Q: What does r2SCAN+rVV10//rev-vdW-DF2 give for the reaction Ru(acac)2(CO)2(g) + 3 N2H4(g) → Ru(s) + 6 HCN(g) + 6 CO(g) + 10 H2(g) (acac: acetylacetonate) (remark: this method missed its lab check, putting depositions too far uphill)?
A: The reaction energy without zero-point or thermal corrections is 17.59 eV, the reaction free energy at 200 °C with each gas at 1 bar is 2.41 eV, the reaction free energy at 300 °C with each gas at 1 bar is -0.14 eV and the reaction free energy at 400 °C with each gas at 1 bar is -2.70 eV.